Calculated properties

Task: estimate the BEEF-vdW on rev-vdW-DF2 geometries result for an ordered monolayer of the thiol C4H10S (R-SH → RS* + ½ H2, R = butyl) on bare Al(111) substrate (4.84 molecules per nm², 1 per cell) (remark: this kind of calculation missed its lab check; such changes were mostly too negative; a thicker slab binds a little more weakly).
Answer: work function shift ΔΦ on coating -0.89 eV

Task: estimate the r2SCAN+rVV10 on rev-vdW-DF2 geometries result for an ordered monolayer of the silanetriol C8H20O3Si (O-H* + R-Si(OH)3 → O-Si(OH)2R* + H2O, R = octyl) on hydroxylated m-HfO2(-111), 2.3 terminal OH nm⁻² and 2.3 bridging OH nm⁻² (2.29 molecules per nm², 1 per cell) (remark: this kind of calculation missed its lab check; such changes were mostly too negative; the silanes aren't cross-linked; protons moved, so the layer isn't quite the equation's product; includes a rearrangement of the surface).
Answer: work function shift relative to the uncoated surface, from the vacuum potential step in the absence of band bending -1.32 eV

Q: What does BEEF-vdW on rev-vdW-DF2 geometries give for an ordered monolayer of the carboxylic acid C13H10O2 (R-COOH → RCOO* + H*, R = biphenyl-4-yl, H* on a surface anion) on clean wurtzite ZnO(10-10) slab (2.39 molecules per nm², 2 per cell) (remark: this kind of calculation missed its lab check; such changes were mostly too negative)?
A: The work function shift relative to the uncoated surface, from the vacuum potential step in the absence of band bending is -0.82 eV.

Q: What does r2SCAN+rVV10 on rev-vdW-DF2 geometries give for an ordered monolayer of the amine C10H6F17N (R-NH2 → RNH2*, R = 1H,1H,2H,2H-perfluorodecyl) on bare Pt(111) substrate (3.75 molecules per nm², 1 per cell) (remark: this kind of calculation missed its lab check; such changes were mostly too negative)?
A: The work function shift ΔΦ on coating is -2.12 eV.